Computed values

| Compound | Space group | System | Method | Result |
|---|---|---|---|---|
| TiNbMnRu(110) surface | F$\bar{4}$3m | 8.6 Å film | r2SCAN+rVV10 | calculated VBM–CBM gap 0.0 eV |
| InGaPSb(100) surface | Pmm2 | 18.9 Å film | SOGGA | E$_{vac}$ − E$_{CBM}$ 4.2 eV |
| Ba$_{2}$InGaO$_{5}$ | Ima2 | - | GGA-PBEsol | calculated largest spacing between adjacent energy levels near the Fermi level 1.573 eV; calculated HOMO-LUMO energy gap ΔE$_{HL}$ 1.573 eV |
| FeCoPt$_{2}$(010) surface | Cm | 4.0 Å film | r²SCAN | workfunction 4.6 eV |